compound, symmetry, case, method, result
Al5Co4Pd, P4/mmm, -, PBEsol, unit-cell parameter a 2.808 Å; unit cell dimension c 15.00 Å; mass per unit volume 6.698 g cm⁻³; mean nearest-neighbour distance 2.469 Å; minimum distance between any two atoms 2.441 Å
As5ScY4, I4/m, "Ti at the Sc position, 1 in 4", r2SCAN, unit-cell parameter a 9.071 Å; unit cell dimension c 5.757 Å; average bond length at the dopant site (6 nearest neighbors) 2.742 Å; per-atom volume change ΔV/V0 -0.921 %